First-principles data

BaSnS3 (C2/m) by rev-vdW-DF2 -> V/N 27 Å³/atom